At the r2SCAN meta-GGA level, 193Ir Mössbauer spectroscopy of NiRu<sub>4</sub>Ir<sub>7</sub> (P-1, #2) shows an average Mössbauer isomer shift (IS) referenced to iridium metal of 0.60 mm/s.

At the r²SCAN+rVV10 level, C14H13NO5 (P-1) shows a distance between the nearest carbon and hydrogen atoms of 1.08 Å, a distance between the nearest carbon and oxygen atoms of 1.21 Å, a d<sub>NN</sub>(C–C) of 1.38 Å and a distance between the nearest carbon and nitrogen atoms of 1.41 Å.